TASK predicts that a V_N–2H complex near the interface of Si3N4 on the polar GaN faces (5.1 Å into the amorphous Si3N4 from interface 1, the Ga face, (0001), of GaN against Si3N4) (remark: one site in one model; shallow levels aren't counted; the passivant doesn't stay bonded at the defect; includes a wider rearrangement of the stack) has a q(EF = E_VBM), GaN of 3 e and a stable charge state at the CBM of GaN of 1 e.